{"compound": "Sc2MnRu2Sn", "space_group": "No. 164", "method": "DFT-PBEsol", "remark": "without LO-TO splitting", "top zone-centre optical mode [cm⁻¹]": 257}
{"compound": "MnFePt2Ni8", "space_group": "C2/m", "method": "DFT-r2SCAN", "formation energy per atom [eV atom⁻¹]": -0.18}